When single Ca atom on unsupported 1H-phase WSe<sub>2</sub> monolayer with a W vacancy and three of the Se atoms bonded to it also missing, cut from the upper face (adatom binding site reached from the lower side) is calculated with r²SCAN+rVV10 (remark: this method missed its lab check), the height above the sheet's mid-plane is -2.34 Å.
When Ru adatom on free-standing h-BN monolayer with one 90°-rotated bond (Stone-Wales defect) (at the saddle point for penetration through the sheet) is calculated with r²SCAN+rVV10 (remark: the atom heals the defect), the height above the sheet's mid-plane is -1.83 Å, the Bader charge of Ru is 0.25 e, the Hirshfeld moment of Ru is 1.83 μB, the shortest Ru-N distance is 2.11 Å and the shortest Ru-B distance is 2.16 Å.
We ran r²SCAN+rVV10 on lone cadmium atom on a free-standing one-layer 1H-WSe<sub>2</sub> membrane with a top-side Se vacancy dimer (where the adatom comes to rest after approaching the upper face) (remark: this method missed its lab check) and found that its height above the sheet's mid-plane is 2.00 Å.
When one Pb atom on free-standing monolayer 1T-SnS2 with one S vacancy in the upper face (where it lands from above) is calculated with r²SCAN+rVV10 (remark: this method missed its lab check), the height above the sheet's mid-plane is 2.63 Å.
When Sb/GaS monolayer with one upper-face S monovacancy (one Sb atom, no substrate) (most stable binding configuration) is calculated with r²SCAN+rVV10, the height above the sheet's mid-plane is 2.44 Å, the Bader charge of Sb is -0.20 e, the Hirshfeld moment of Sb is 0.47 μB, the net spin moment is 1 μB and the shortest Sb-Ga distance is 2.55 Å.
When one Cs atom on free-standing monolayer h-BN with a Stone-Wales defect (where it lands from above) is calculated with r²SCAN+rVV10 (remark: this method missed its lab check; the atom heals the defect), the height above the sheet's mid-plane is 3.41 Å.
When one Pb atom on suspended single-layer 1H-WS<sub>2</sub> with one O substituting for S on the upper side (at the saddle point for penetration through the sheet) is calculated with r²SCAN+rVV10, the height above the sheet's mid-plane is -0.03 Å, the Bader charge of Pb is 0.79 e, the Hirshfeld moment of Pb is 0.00 μB, the net spin moment is 0.0 μB, the shortest Pb-O distance is 2.09 Å and the shortest Pb-S distance is 2.44 Å.
When one Sc atom on free-standing monolayer 1H-WSe2 with O in place of one Se of the upper face (where it lands from below) is calculated with r²SCAN+rVV10 (remark: this method missed its lab check), the height above the sheet's mid-plane is -3.53 Å.